{"formula": "Ta3WSe6", "sg": "R3", "xc": "r2SCAN", "remark": "doubtful: the average over energy may be far from the value at the Fermi level itself, and can even change the other way", "density of states N(E) averaged over approximately E_F ± 0.2 eV [states/eV per atom]": 0.587}
{"formula": "Hf4AuGeC2", "sg": "P-6m2", "xc": "r2SCAN+SOC", "density of states N(E) averaged over approximately E_F ± 0.2 eV [states/eV per atom]": 0.418}
{"formula": "HfZrTiSe6", "sg": "Cm", "case": "+2% uniaxial strain parallel to [100]", "xc": "LDA", "density of states N(E) averaged over approximately E_F ± 0.2 eV [states/eV per atom]": 0.128}
{"formula": "MgCr2TaO6", "sg": "R3", "case": "same cell size and shape as MgV2TaO6", "xc": "PBEsol", "density of states N(E) averaged over approximately E_F ± 0.2 eV [states/eV per atom]": 0.398, "DOS spin polarization near E_F [%]": -8.97, "largest atomic spin magnetic moment [Bohr magnetons]": 2.416}
{"formula": "Co4PdPt3", "sg": "P-6m2", "case": "on the lattice of Co4Ni3Pd", "xc": "PBEsol+SOC", "density of states N(E) averaged over approximately E_F ± 0.2 eV [states/eV per atom]": 0.881, "largest atomic spin magnetic moment [Bohr magnetons]": 1.717, "max. abs. orbital moment on a single atom [Bohr magnetons]": 0.054}
{"formula": "ZrNb3Si2", "sg": "Fmm2", "xc": "SOGGA11", "density of states N(E) averaged over approximately E_F ± 0.2 eV [states/eV per atom]": 0.693}
{"formula": "A15 Nb3Pt", "sg": "Pm-3n", "xc": "r2SCAN", "density of states N(E) averaged over approximately E_F ± 0.2 eV [states/eV per atom]": 1.282}
{"formula": "TiHfN2", "sg": "R-3m", "xc": "LAK", "density of states N(E) averaged over approximately E_F ± 0.2 eV [states/eV per atom]": 0.390, "Fermi velocity averaged over the Fermi surface [10⁵ m/s]": 6.434}
{"formula": "RhPdAs", "sg": "P-62m", "case": "-1% uniaxial strain parallel to [0001]", "xc": "r2SCAN-L", "density of states N(E) averaged over approximately E_F ± 0.2 eV [states/eV per atom]": 0.287}
{"formula": "Sc5Ag4Sn", "sg": "P4/mmm", "xc": "r2SCAN+SOC", "remark": "doubtful: the average over energy may be far from the value at the Fermi level itself, and can even change the other way", "density of states N(E) averaged over approximately E_F ± 0.2 eV [states/eV per atom]": 0.786}
{"formula": "AuCo4NiSn2", "sg": "Amm2", "xc": "PBEsol", "density of states N(E) averaged over approximately E_F ± 0.2 eV [states/eV per atom]": 0.975, "DOS spin polarization near E_F [%]": -45.76, "largest atomic spin magnetic moment [Bohr magnetons]": 0.849}
{"formula": "MnGa2Al6", "sg": "P-62m", "xc": "PBEsol", "remark": "doubtful", "density of states N(E) averaged over approximately E_F ± 0.2 eV [states/eV per atom]": 0.332}
{"formula": "Fe3CoN4", "sg": "P-43m", "case": "+1.5% biaxial strain in the (001) plane, other dimensions held", "xc": "AM05", "density of states N(E) averaged over approximately E_F ± 0.2 eV [states/eV per atom]": 0.585}
{"formula": "PtCu5Al", "sg": "R3m", "xc": "LDA", "density of states N(E) averaged over approximately E_F ± 0.2 eV [states/eV per atom]": 0.350}
{"formula": "Hf3RuC2N2", "sg": "R-3m", "xc": "r2SCAN", "remark": "doubtful: the k-mesh, or the interpolation on it, may be too coarse", "density of states N(E) averaged over approximately E_F ± 0.2 eV [states/eV per atom]": 0.305}
{"formula": "PtVGeSi", "sg": "P4mm", "xc": "r2SCAN+rVV10", "density of states N(E) averaged over approximately E_F ± 0.2 eV [states/eV per atom]": 0.622}